Calculated properties

CaSc₂Zn₆ in P6/mmm was studied in r²SCAN, where its DOS near EF (about ±0.2 eV) equals 0.493 states/eV per atom.
YSc4N5 in R-3m (-1% uniaxial strain along [1-100]) was studied in GGA-PBEsol, where its cell volume per atom equals 11.7 Å³/atom.
Within rVV10, C8H4Cl2N2 in C2/c (remark: without LO-TO splitting) is found to have an ω_max(Γ) of 3108 cm⁻¹.
Within r2SCAN+D4+SOC, ordered K₁.₅Rb₁.₅H₂Cl in C2 is found to have a cell volume per atom of 28.0 Å³/atom.
Within GGA-PBEsol, Ni₂O₆TaV in R3 is found to have a magnetic moment of 0.18 Bohr magnetons per atom.
Cl₆PtS₂ in P1̄ (4 GPa) was studied in rev-vdW-DF2, where its me* equals 0.59 m₀.
Within OFR2, Mo₃Se₅Te₃Ti in Cm (+0.75% (100) biaxial strain) is found to have a DOS near EF (about ±0.4 eV) of 0.396 states/eV per atom.
Within TPSS, KPdAu3C6N6 in P312 (remark: doubtful: it includes the strain energy of another functional's geometry) is found to have a ΔEf of 0.32 eV atom⁻¹.
Within N12, Ni3GeS4 in Pmm2 is found to have a DOS near EF (about ±0.2 eV) of 0.778 states/eV per atom.
AsAuCuK₄P in Cm (1 GPa) was studied in GGA-PBEsol, where its computed Eg equals 0.99 eV.
Within r²SCAN, SnGe in Amm2 is found to have a cell volume per atom of 23.2 Å³/atom.
Within GGA-PBEsol, ordered Cs₀.₅Rb₀.₅NaCdO₂ in C2 (+2.4% biaxial (001) strain at constant perpendicular cell length) is found to have a me* of 0.30 m₀.
ordered Mg₀.₅Zn₀.₅Se in P3m1 (uniaxial strain ∥ [0001]: +4.5%) was studied in HSE06@PBE, where its computed Eg equals 2.43 eV.
Within GGA-PBEsol, ordered CdSe₀.₅Te₀.₅ in Pmn2₁ is found to have a B0 of 46 GPa.
MoNbO₈Ti₂ in C222 (-1.5% (001) biaxial strain) was studied in r²SCAN, where its spin polarisation of the electronic states near the Fermi level equals 77.21 %, its largest atomic spin magnetic moment equals 2.170 Bohr magnetons, its energy difference ΔE with respect to the unstrained lattice equals 3.188 meV atom⁻¹ and its mean in-plane stress σ∥ (positive = tensile) equals -2.539 GPa.
Within DFT-LDA, Ag4PbBi in F-43m is found to have a B0 of 94 GPa.